Relaxed structures from a DFT study of these cases:
- an N vacancy with added H near the interface of SiO2 on the polar faces of GaN
- an N vacancy near the interface of SiO2 on the polar faces of GaN

They can include metastable forms and reference structures, such as a clean host or a free molecule. Learned potentials proposed many of the starting structures, and made any amorphous part.

A periodic cell (Ga79H7N74O73Si33, charge -1, net moment 1 μB), relaxed in r2SCAN:
266
Lattice="11.4786 0 0 -0.4415 11.4701 0 0.483 -0.349 25.1699" pbc="T T T"
N 2.292 8.874 0.427
N 8.453 7.231 0.489
N 4.588 11.136 0.588
N 9.37 4.207 0.682
N 6.241 4.906 0.732
N 3.216 5.757 0.703
N 0.109 6.503 0.701
N 5.404 8.035 0.672
N 1.879 0.488 0.843
N 1.004 3.495 0.835
N 10.702 9.592 0.81
N 7.713 10.376 0.815
N 10.305 1.217 0.89
N 7.188 1.949 0.882
N 4.103 2.751 0.957
Ga 10.246 7.762 1.241
Ga 4.067 9.372 1.213
Ga 3.714 0.909 1.341
Ga 11.112 4.762 1.35
Ga 8.006 5.46 1.257
Ga 1.872 7.084 1.256
Ga 7.191 8.572 1.314
Ga 1.019 10.116 1.317
Ga 6.752 0.136 1.375
Ga 8.966 2.458 1.428
Ga 2.755 4.022 1.434
Ga 4.99 6.227 1.366
Ga 0.554 1.733 1.494
Ga 5.874 3.212 1.52
Ga 9.442 10.916 1.478
N 8.049 5.523 3.239
N 1.893 7.071 3.228
N 10.244 7.804 3.222
N 4.086 9.342 3.208
N 6.743 0.147 3.33
N 3.676 0.918 3.317
N 11.135 4.747 3.3
N 4.978 6.281 3.302
N 7.179 8.563 3.26
N 1.018 10.097 3.268
N 0.572 1.707 3.407
N 8.939 2.467 3.375
N 5.862 3.219 3.429
N 2.757 4.005 3.363
N 9.403 10.876 3.395
Ga 3.208 5.8 3.949
Ga 0.114 6.546 3.885
Ga 8.499 7.289 3.924
Ga 5.408 8.073 3.923
Ga 2.343 8.836 3.923
Ga 10.732 9.573 3.928
Ga 1.907 0.409 3.952
Ga 10.275 1.2 4.015
Ga 7.181 1.925 4.01
Ga 4.078 2.707 4
Ga 0.987 3.504 3.995
Ga 9.365 4.27 3.959
Ga 6.309 5.025 3.982
Ga 7.624 10.34 3.964
Ga 4.538 11.104 3.957
N 0.128 6.541 5.838
N 1.895 0.417 5.894
N 7.165 1.936 5.943
N 4.076 2.72 5.944
N 0.984 3.492 5.922
N 9.361 4.278 5.903
N 6.298 5.029 5.923
N 3.22 5.792 5.891
N 8.504 7.307 5.873
N 5.423 8.069 5.89
N 2.349 8.842 5.878
N 10.741 9.601 5.866
N 7.621 10.344 5.911
N 4.542 11.111 5.918
N 10.271 1.196 5.952
Ga 8.929 2.488 6.541
Ga 11.135 4.77 6.536
Ga 1.886 7.056 6.516
Ga 10.281 7.82 6.498
Ga 1.019 10.111 6.539
Ga 9.396 10.851 6.531
Ga 6.752 0.147 6.582
Ga 3.649 0.917 6.552
Ga 0.582 1.695 6.553
Ga 5.857 3.243 6.565
Ga 2.743 4.02 6.55
Ga 8.049 5.552 6.599
Ga 4.976 6.294 6.584
Ga 7.192 8.564 6.579
Ga 4.109 9.329 6.574
N 1.902 7.054 8.445
N 10.318 7.85 8.404
N 6.763 0.151 8.542
N 3.647 0.924 8.498
N 0.588 1.682 8.5
N 8.907 2.494 8.463
N 5.844 3.25 8.511
N 2.712 4.03 8.48
N 11.122 4.754 8.474
N 8.025 5.56 8.546
N 4.974 6.285 8.549
N 7.202 8.564 8.531
N 4.124 9.328 8.545
N 1.043 10.133 8.49
N 9.399 10.853 8.471
Ga 10.244 1.207 9.012
Ga 7.164 1.965 9.149
Ga 4.042 2.753 9.06
Ga 9.344 4.274 9.14
Ga 0.125 6.556 9.066
Ga 2.317 8.812 9.124
Ga 10.761 9.609 9.121
Ga 4.54 11.145 9.134
Ga 1.903 0.421 9.206
Ga 0.959 3.483 9.156
Ga 3.191 5.792 9.19
Ga 5.471 8.04 9.213
Ga 7.664 10.326 9.194
Ga 6.277 5.013 9.251
Ga 8.597 7.337 9.296
N 10.185 1.234 10.893
N 3.952 2.767 10.939
N 0.089 6.573 10.96
N 7.116 1.953 11.103
N 0.874 3.437 11.124
N 9.284 4.274 11.067
N 3.149 5.788 11.11
N 2.323 8.809 11.065
N 10.817 9.646 11.081
N 4.519 11.156 11.129
N 5.43 8.058 11.232
N 7.713 10.311 11.168
N 1.917 0.433 11.261
N 6.15 4.928 11.276
Ga 10.08 7.807 11.452
Ga 4.068 9.344 11.464
Ga 0.42 1.604 11.646
Ga 11.074 4.83 11.642
Ga 6.784 0.153 11.732
Ga 3.715 1.059 11.734
Ga 8.905 2.462 11.707
Ga 5.674 3.095 11.72
Ga 9.525 10.934 11.65
Ga 2.656 4.007 11.775
Ga 1.784 7.026 11.815
Ga 1.059 10.062 11.877
Ga 7.902 5.347 11.959
Ga 4.847 6.266 11.957
Ga 7.167 8.596 12.056
H 7.574 6.97 12.263
O 10.952 0.284 13.168
O 4.848 2.054 13.207
H 2.653 3.913 13.296
H 1.683 7.004 13.331
O 11.104 5.173 13.412
O 6.673 0.006 13.505
O 9.035 2.042 13.473
O 8.422 4.968 13.625
O 1.498 9.789 13.619
O 4.772 6.297 13.793
O 7.205 9.022 13.812
Si 9.874 0.919 14.267
Si 9.825 5.267 14.356
Si 7.031 10.48 14.479
Si 4.934 2.452 14.804
O 8.502 11.152 14.79
O 6.104 3.594 14.88
O 3.222 8.096 14.882
Si 2.401 9.492 14.903
O 3.543 10.659 14.939
Si 3.919 6.653 15.12
O 9.717 6.706 15.157
O 3.483 2.984 15.266
O 2.746 5.527 15.362
O 10.682 1.588 15.498
O 9.978 4.175 15.521
O 5.322 1.25 15.8
O 6.087 10.377 15.806
O 0.965 3.474 15.868
Si 2.476 4.043 15.955
O 7.443 5.758 16.008
Si 4.668 11.129 16.01
Si 10.911 3.054 16.161
Si 6.843 4.238 16.18
Si 8.638 6.843 16.347
O 1.552 9.525 16.27
O 4.797 6.747 16.527
O 8.294 8.43 16.588
O 7.884 3.167 16.804
O 10.538 9.859 16.866
O 5.667 4.412 17.295
O 2.772 4.081 17.522
Si 0.537 9.577 17.494
Si 9.056 9.574 17.463
O 4.099 10.805 17.49
O 10.37 2.997 17.71
O 8.142 10.898 17.698
Si 5.323 5.905 17.835
O 9.199 6.38 17.807
Si 8.793 3.063 18.154
O 0.568 8.168 18.321
O 0.974 10.789 18.503
O 6.672 6.407 18.638
Si 2.821 4.85 18.917
O 4.143 5.796 18.941
Si 4.819 -0.223 19.021
Si 7.973 0.185 19.016
O 8.43 1.725 18.969
Si 8.201 5.926 19.009
O 9.388 9.095 18.986
O 6.387 0.087 19.119
O 8.392 4.314 19.12
O 1.513 5.779 19.133
O 4.022 1.161 19.312
Si 1.024 7.252 19.581
Si 1.184 -0.166 20.03
O 2.9 3.647 19.976
O 3.951 10.023 20.013
O 1.661 1.36 20.293
Si 3.127 2.089 20.302
O 2.286 7.97 20.287
Si 9.448 10.028 20.32
O 8.646 6.599 20.407
O 8.11 10.923 20.352
O 10.659 11.1 20.369
O 11.273 7.031 20.634
Si 2.823 9.338 20.958
O 1.591 10.384 21.051
Si 9.814 7.309 21.271
O 9.594 8.905 21.456
O 3.941 2.199 21.691
O 5.351 0.045 22.317
O 3.233 8.949 22.487
Si 4.833 1.477 22.806
O 9.661 6.727 22.803
O 5.742 8.967 23.387
O 4.915 4.473 23.495
O 11.065 4.592 23.526
O 2.325 5.062 23.542
O 1.105 7.664 23.502
O 6.047 2.241 23.57
O 9.778 2.239 23.595
O 8.357 4.413 23.61
O 6.979 6.579 23.639
O 1.125 1.212 23.718
O 7.787 -0.235 23.776
O 4.283 6.917 23.782
Si 2.268 8.719 23.789
O 8.345 8.653 23.782
Ga 5.601 10.705 23.766
O 9.914 10.675 23.8
Ga 0.756 5.909 23.915
Si 8.535 7.067 23.916
O 1.615 10.216 23.872
O 3.706 1.023 23.952
Si 9.787 3.778 24.029
Ga 6.6 4.012 23.959
Ga 10.858 0.913 24.091
Si 3.776 5.393 24.077
Si 5.737 7.569 24.073
Si 8.448 10.185 24.215
Si 2.305 0.293 24.256
H 7.639 1.57 25.026
H 1.5 3.092 24.981
H 11.134 9.365 24.964
H 4.666 2.43 25.112

A periodic cell (Ga79H7N74O73Si33), relaxed in r2SCAN:
266
Lattice="11.4786 0 0 -0.4415 11.4701 0 0.483 -0.349 25.1699" pbc="T T T"
N 2.307 8.885 0.433
N 8.467 7.242 0.517
N 4.606 11.154 0.598
N 9.391 4.221 0.702
N 6.259 4.921 0.741
N 3.231 5.773 0.719
N 0.123 6.516 0.722
N 5.421 8.054 0.686
N 1.901 0.501 0.847
N 10.721 9.604 0.826
N 7.735 10.393 0.838
N 10.327 1.224 0.906
N 7.211 1.964 0.89
N 1.021 3.51 0.851
N 4.125 2.765 0.961
Ga 4.082 9.389 1.215
Ga 3.734 0.925 1.346
Ga 8.025 5.47 1.272
Ga 1.887 7.1 1.266
Ga 10.264 7.777 1.259
Ga 7.208 8.589 1.33
Ga 1.04 10.13 1.325
Ga 6.772 0.153 1.382
Ga 8.991 2.47 1.438
Ga 2.776 4.036 1.44
Ga 11.132 4.778 1.371
Ga 5.009 6.243 1.371
Ga 0.576 1.745 1.499
Ga 5.896 3.227 1.521
Ga 9.466 10.927 1.498
N 1.912 7.092 3.245
N 10.267 7.822 3.245
N 4.11 9.361 3.215
N 6.774 0.165 3.342
N 3.7 0.935 3.325
N 11.164 4.77 3.328
N 8.079 5.539 3.259
N 5.005 6.301 3.311
N 7.209 8.58 3.28
N 1.038 10.114 3.284
N 0.602 1.725 3.418
N 8.973 2.482 3.387
N 5.893 3.236 3.433
N 2.785 4.024 3.372
N 9.437 10.889 3.42
Ga 3.233 5.823 3.946
Ga 0.135 6.574 3.91
Ga 8.527 7.305 3.942
Ga 5.434 8.095 3.923
Ga 2.368 8.858 3.928
Ga 1.932 0.425 3.96
Ga 10.309 1.216 4.025
Ga 7.215 1.945 4.011
Ga 4.109 2.725 3.993
Ga 1.017 3.52 4.003
Ga 9.393 4.283 3.972
Ga 6.336 5.043 3.982
Ga 10.758 9.583 3.958
Ga 7.656 10.358 3.976
Ga 4.566 11.123 3.954
N 1.924 0.434 5.911
N 7.213 1.962 5.948
N 4.118 2.744 5.94
N 1.023 3.514 5.938
N 9.397 4.289 5.924
N 6.334 5.052 5.929
N 3.252 5.825 5.891
N 0.146 6.582 5.881
N 8.533 7.321 5.903
N 5.457 8.097 5.895
N 2.381 8.867 5.886
N 10.769 9.6 5.912
N 7.665 10.364 5.93
N 4.577 11.135 5.917
N 10.316 1.213 5.968
Ga 3.686 0.944 6.536
Ga 2.793 4.049 6.53
Ga 11.172 4.798 6.532
Ga 1.921 7.088 6.522
Ga 6.789 0.174 6.565
Ga 0.62 1.717 6.567
Ga 8.977 2.495 6.557
Ga 5.899 3.264 6.555
Ga 8.084 5.56 6.602
Ga 5.012 6.321 6.57
Ga 10.285 7.838 6.572
Ga 7.221 8.586 6.578
Ga 4.141 9.355 6.566
Ga 1.05 10.125 6.56
Ga 9.443 10.875 6.556
N 6.808 0.188 8.519
N 3.695 0.963 8.484
N 0.645 1.721 8.539
N 8.975 2.494 8.492
N 5.903 3.277 8.503
N 2.787 4.075 8.461
N 11.173 4.798 8.471
N 5.025 6.321 8.535
N 1.933 7.094 8.46
N 10.264 7.849 8.534
N 7.235 8.591 8.549
N 4.165 9.36 8.539
N 1.073 10.137 8.513
N 9.462 10.881 8.495
N 8.072 5.551 8.567
Ga 4.104 2.787 9.046
Ga 10.308 1.214 9.07
Ga 7.213 1.99 9.145
Ga 1.039 3.558 9.101
Ga 9.422 4.267 9.143
Ga 0.156 6.597 9.069
Ga 2.372 8.848 9.145
Ga 4.589 11.182 9.102
Ga 1.972 0.426 9.178
Ga 6.304 5.036 9.245
Ga 3.248 5.834 9.173
Ga 5.492 8.073 9.204
Ga 10.791 9.612 9.232
Ga 7.712 10.38 9.159
Ga 8.529 7.317 9.302
N 4.07 2.845 10.926
N 10.324 1.281 11.001
N 0.232 6.575 10.96
N 7.189 1.993 11.104
N 1.008 3.567 11.071
N 9.403 4.277 11.076
N 3.257 5.85 11.094
N 2.429 8.868 11.105
N 10.891 9.711 11.111
N 7.779 10.39 11.104
N 4.585 11.22 11.063
N 5.512 8.099 11.229
N 2.034 0.497 11.279
N 6.278 5.031 11.275
H 11.062 7.285 11.314
Ga 0.615 1.754 11.416
Ga 4.183 9.423 11.475
Ga 6.842 0.187 11.707
Ga 3.831 1.13 11.724
Ga 8.971 2.485 11.732
Ga 5.792 3.183 11.717
Ga 11.164 4.865 11.672
Ga 8.102 5.623 11.693
Ga 9.589 10.929 11.655
Ga 2.786 4.08 11.758
Ga 1.926 7.075 11.824
Ga 1.105 10.103 11.825
Ga 7.312 8.63 11.852
Ga 4.939 6.323 11.965
O 4.888 2.036 13.182
H 2.754 3.962 13.276
H 1.754 7 13.327
O 10.62 -0.179 13.421
O 8.884 1.85 13.442
O 11.152 5.325 13.417
O 8.461 5.524 13.449
O 6.064 11.178 13.398
O 7.404 8.915 13.668
O 1.297 9.716 13.662
O 4.743 6.377 13.793
Ga 10.548 9.158 14.113
Si 9.824 5.367 14.301
Si 9.64 0.765 14.356
Si 6.908 10.274 14.424
Si 4.906 2.385 14.792
O 6.061 3.548 14.878
Si 2.282 9.45 14.933
O 3.37 10.654 14.924
O 3.104 8.063 14.967
O 8.178 11.138 14.999
Si 3.872 6.632 15.13
O 9.808 4.007 15.18
O 3.439 2.885 15.27
O 2.744 5.449 15.325
O 9.824 6.601 15.388
O 10.542 1.502 15.488
O 5.34 1.129 15.712
O 0.856 3.451 15.697
O 5.865 10.071 15.664
Si 2.392 3.968 15.895
Si 10.788 3.031 16.003
O 7.445 5.667 16.012
Si 4.582 11.023 15.952
Si 6.78 4.178 16.196
O 1.38 9.52 16.262
Si 8.611 6.744 16.443
O 4.756 6.711 16.532
O 8.221 8.329 16.61
O 7.8 3.091 16.81
O 10.4 9.826 16.853
O 5.585 4.36 17.279
O 2.581 4.009 17.48
Si 8.921 9.511 17.489
Si 0.403 9.559 17.525
O 4.072 10.764 17.463
O 10.293 3.109 17.569
O 7.941 10.777 17.711
Si 5.234 5.843 17.844
O 9.115 6.317 17.92
Si 8.752 3.023 18.127
O 0.463 8.143 18.319
O 0.824 10.779 18.515
O 6.576 6.311 18.682
O 8.498 1.639 18.907
Si 2.682 4.783 18.876
O 4.015 5.715 18.895
Si 4.741 -0.23 18.997
Si 7.883 0.154 19.021
O 9.326 9.074 19.001
O 6.292 0.174 19.137
O 8.305 4.221 19.143
O 1.397 5.741 19.105
Si 8.1 5.835 19.091
O 3.884 1.123 19.252
Si 0.941 7.218 19.573
O 2.771 3.591 19.945
O 3.881 10.009 19.984
Si 1.087 -0.208 20.069
O 2.232 7.924 20.241
Si 3.046 2.047 20.296
Si 9.352 9.998 20.347
O 1.586 1.304 20.358
O 8.007 10.884 20.355
O 10.564 11.065 20.426
O 8.559 6.509 20.483
O 11.195 7.02 20.634
Si 2.767 9.289 20.928
O 1.508 10.301 21.033
Si 9.742 7.268 21.295
O 9.475 8.858 21.464
O 3.938 2.176 21.636
O 5.34 0.044 22.322
O 3.21 8.902 22.445
Si 4.831 1.491 22.782
O 9.656 6.721 22.84
O 5.73 8.983 23.397
O 6.054 2.259 23.53
O 4.92 4.484 23.51
O 11.08 4.596 23.539
O 1.093 7.681 23.529
O 9.787 2.244 23.622
O 8.37 4.42 23.631
O 2.333 5.081 23.56
O 1.132 1.215 23.727
O 6.982 6.585 23.659
O 7.801 -0.227 23.791
O 4.29 6.932 23.801
Si 2.28 8.72 23.783
O 8.338 8.657 23.823
Ga 5.612 10.726 23.77
O 9.926 10.674 23.809
O 3.709 1.073 23.945
Ga 0.761 5.921 23.932
O 1.671 10.235 23.861
Si 9.801 3.785 24.047
Ga 6.609 4.02 23.959
Si 8.535 7.071 23.951
Ga 10.869 0.913 24.103
Si 3.784 5.409 24.093
Si 5.745 7.587 24.086
Si 8.461 10.193 24.237
Si 2.326 0.311 24.259
H 7.673 1.581 25.034
H 1.512 3.113 24.996
H 11.149 9.373 24.979
H 4.679 2.441 25.115

A periodic cell (Ga79H7N74O73Si33, charge -2), relaxed in r2SCAN:
266
Lattice="11.4786 0 0 -0.4415 11.4701 0 0.483 -0.349 25.1699" pbc="T T T"
N 2.303 8.869 0.422
N 8.465 7.224 0.493
N 4.606 11.133 0.581
N 9.391 4.197 0.67
N 6.258 4.9 0.718
N 3.232 5.751 0.69
N 0.126 6.495 0.696
N 5.418 8.039 0.662
N 1.895 0.478 0.844
N 1.025 3.484 0.828
N 10.718 9.585 0.808
N 7.731 10.378 0.814
N 10.328 1.204 0.882
N 7.21 1.94 0.866
N 4.122 2.741 0.946
Ga 10.265 7.756 1.248
Ga 4.082 9.371 1.217
Ga 3.732 0.902 1.349
Ga 8.027 5.45 1.258
Ga 1.889 7.078 1.258
Ga 7.207 8.573 1.321
Ga 1.033 10.108 1.331
Ga 6.769 0.133 1.382
Ga 8.988 2.446 1.423
Ga 2.776 4.016 1.431
Ga 11.134 4.753 1.35
Ga 5.008 6.226 1.356
Ga 0.573 1.725 1.501
Ga 5.896 3.202 1.508
Ga 9.462 10.907 1.488
N 8.08 5.513 3.228
N 1.918 7.07 3.221
N 10.271 7.799 3.217
N 4.111 9.34 3.202
N 6.774 0.139 3.328
N 3.7 0.91 3.315
N 11.17 4.742 3.291
N 5.004 6.281 3.282
N 7.208 8.559 3.256
N 1.039 10.091 3.275
N 0.6 1.699 3.408
N 8.972 2.449 3.36
N 5.895 3.205 3.409
N 2.788 4.001 3.353
N 9.432 10.866 3.398
Ga 9.4 4.251 3.946
Ga 3.237 5.8 3.943
Ga 0.139 6.546 3.893
Ga 8.528 7.282 3.928
Ga 5.438 8.071 3.926
Ga 2.37 8.834 3.932
Ga 1.933 0.401 3.968
Ga 10.305 1.187 4.031
Ga 7.217 1.918 4.013
Ga 4.113 2.701 3.995
Ga 1.02 3.496 3.998
Ga 6.331 5.016 3.961
Ga 10.755 9.563 3.954
Ga 7.655 10.332 3.984
Ga 4.569 11.1 3.965
N 0.159 6.551 5.838
N 1.929 0.409 5.907
N 7.215 1.929 5.938
N 4.122 2.716 5.928
N 1.031 3.484 5.919
N 9.414 4.246 5.871
N 6.319 5.021 5.883
N 3.257 5.8 5.874
N 8.539 7.293 5.864
N 5.462 8.073 5.879
N 2.384 8.846 5.877
N 10.769 9.587 5.886
N 7.665 10.333 5.92
N 4.584 11.111 5.913
N 10.316 1.179 5.96
Ga 3.692 0.919 6.55
Ga 2.798 4.025 6.529
Ga 11.173 4.773 6.517
Ga 8.085 5.514 6.549
Ga 1.923 7.061 6.519
Ga 10.297 7.812 6.55
Ga 6.8 0.14 6.595
Ga 0.617 1.69 6.574
Ga 8.98 2.471 6.563
Ga 5.908 3.241 6.563
Ga 5.022 6.298 6.575
Ga 7.233 8.548 6.61
Ga 4.15 9.329 6.582
Ga 1.044 10.099 6.567
Ga 9.435 10.841 6.58
N 2.791 4.053 8.448
N 11.179 4.775 8.438
N 8.066 5.455 8.436
N 1.947 7.068 8.444
N 6.818 0.147 8.538
N 3.699 0.942 8.488
N 0.639 1.695 8.531
N 8.981 2.455 8.481
N 5.906 3.244 8.497
N 5.033 6.3 8.522
N 10.315 7.83 8.463
N 7.258 8.532 8.545
N 4.168 9.341 8.537
N 1.068 10.122 8.509
N 9.445 10.843 8.51
Ga 4.112 2.773 9.048
Ga 10.295 1.178 9.086
Ga 1.033 3.542 9.091
Ga 9.406 4.257 9.141
Ga 0.157 6.573 9.052
Ga 2.369 8.827 9.134
Ga 4.597 11.161 9.127
Ga 1.971 0.409 9.185
Ga 7.223 1.959 9.161
Ga 6.347 5.028 9.235
Ga 3.264 5.818 9.171
Ga 5.526 8.05 9.246
Ga 10.775 9.566 9.236
Ga 7.705 10.289 9.239
Ga 8.599 7.175 9.36
N 4.083 2.853 10.924
N 0.233 6.558 10.947
N 10.306 1.262 11.012
N 1.009 3.556 11.049
N 9.395 4.292 11.039
N 7.191 1.977 11.116
N 3.24 5.844 11.087
N 2.385 8.869 11.085
N 10.866 9.719 11.121
N 4.578 11.21 11.098
N 6.29 5.066 11.242
N 5.457 8.103 11.235
N 7.741 10.315 11.181
N 2.032 0.504 11.27
H 11.037 7.256 11.272
Ga 0.595 1.751 11.396
Ga 4.151 9.4 11.446
Ga 11.121 4.845 11.642
Ga 6.854 0.148 11.736
Ga 3.839 1.143 11.732
Ga 8.969 2.555 11.724
Ga 5.828 3.229 11.676
Ga 2.776 4.078 11.744
Ga 8.079 5.99 11.712
Ga 9.524 10.914 11.658
Ga 1.911 7.07 11.809
Ga 1.087 10.111 11.809
Ga 4.947 6.334 11.935
Ga 7.352 8.413 12.217
O 4.824 2.078 13.199
H 2.707 3.991 13.264
H 1.753 7.029 13.32
O 11.168 5.229 13.418
O 8.481 5.285 13.39
O 6.538 -0.019 13.498
O 9.014 1.998 13.462
O 10.079 11.254 13.46
O 1.314 9.761 13.646
O 4.721 6.372 13.791
O 7.377 9.168 13.931
Ga 10.413 9.14 13.996
Si 9.812 5.304 14.263
Si 9.674 0.865 14.377
Si 6.884 10.549 14.565
Si 4.854 2.467 14.78
O 6.047 3.589 14.87
O 3.166 8.156 14.945
Si 2.281 9.508 14.913
O 3.327 10.751 14.955
Si 3.88 6.699 15.12
O 8.586 -0.052 15.159
O 3.403 3.017 15.242
O 9.818 4.068 15.316
O 9.775 6.625 15.278
O 2.707 5.573 15.389
O 10.675 1.56 15.466
O 5.209 1.271 15.808
O 0.861 3.566 15.811
O 5.836 10.312 15.799
Si 2.393 4.077 15.927
O 7.427 5.696 15.997
Si 4.489 11.162 16.015
Si 10.817 3.068 16.059
Si 6.775 4.204 16.179
O 1.397 9.524 16.265
Si 8.624 6.747 16.392
O 4.766 6.768 16.536
O 8.246 8.326 16.643
O 7.784 3.115 16.82
O 10.414 9.846 16.879
O 5.591 4.403 17.279
O 2.665 4.056 17.508
Si 8.945 9.505 17.508
Si 0.423 9.58 17.519
O 3.946 10.847 17.509
O 10.286 3.055 17.622
O 7.968 10.767 17.749
Si 5.259 5.893 17.829
O 9.151 6.283 17.863
Si 8.732 3.023 18.135
O 0.485 8.169 18.332
O 0.845 10.798 18.522
O 6.612 6.353 18.66
O 8.441 1.65 18.929
Si 2.737 4.83 18.898
O 4.065 5.77 18.922
Si 4.722 -0.201 19.029
Si 7.88 0.145 19.034
Si 8.131 5.851 19.05
O 9.348 9.07 19.024
O 6.289 0.13 19.133
O 1.439 5.775 19.117
O 8.306 4.235 19.15
O 3.926 1.178 19.328
Si 0.959 7.244 19.579
O 2.801 3.642 19.98
O 3.875 10.034 20.014
Si 1.093 -0.176 20.066
O 1.584 1.343 20.346
Si 3.043 2.093 20.334
O 2.232 7.956 20.272
O 8.588 6.539 20.439
Si 9.367 10.01 20.356
O 8.015 10.888 20.376
O 10.57 11.092 20.423
O 11.214 7.024 20.636
Si 2.761 9.323 20.955
O 1.508 10.345 21.051
Si 9.757 7.28 21.282
O 9.513 8.872 21.475
O 3.893 2.2 21.702
O 5.351 0.05 22.302
O 3.21 8.935 22.468
Si 4.821 1.477 22.796
O 9.647 6.71 22.816
O 5.734 8.969 23.368
O 6.04 2.246 23.544
O 4.931 4.488 23.471
O 11.075 4.588 23.507
O 2.339 5.062 23.527
O 1.104 7.656 23.502
O 9.804 2.23 23.58
O 8.367 4.39 23.595
O 6.981 6.575 23.638
O 1.141 1.198 23.708
O 7.796 -0.244 23.76
O 4.286 6.923 23.777
O 8.338 8.648 23.798
Si 2.27 8.708 23.795
Ga 5.606 10.71 23.758
O 9.92 10.666 23.782
Ga 0.767 5.898 23.918
Si 8.533 7.064 23.935
O 1.623 10.209 23.868
O 3.716 1.008 23.952
Si 9.801 3.767 24.021
Ga 6.608 4.01 23.954
Ga 10.875 0.9 24.092
Si 3.788 5.395 24.069
Si 5.742 7.576 24.068
Si 8.457 10.183 24.219
Si 2.315 0.281 24.263
H 7.666 1.554 25.011
H 1.519 3.075 24.975
H 11.153 9.358 24.962
H 4.682 2.415 25.102
